Simulation summary

1. a-InGaZnO (In:Ga:Zn = 10:1:1), O atom (bonded to 4 In; to 3 In without the defect; 3.44 Å from the defect) at an O vacancy holding one H (charge -1; as H on metal; the missing O was bonded to 3 In and 1 Zn; nearest metals In at 2.1 Å, In at 2.1 Å, Zn at 2.2 Å, In at 2.6 Å and Zn at 3.7 Å): r2SCAN (remark: not checked against measurements; a learned potential made the glass; it may ionize in a larger cell; metals trap two of the electrons, and in HSE06 such forms are almost never as stable as charge +1; without the cell's charged background, about 0.2 eV higher per unit of positive charge; with the core hole its sign may differ) initial-state O 1s core-level binding energy shift relative to the O average in the defect-free film 0.28 eV, initial-state O 1s core-level shift (CLS) from the same atom's binding energy in the pristine structure 0.21 eV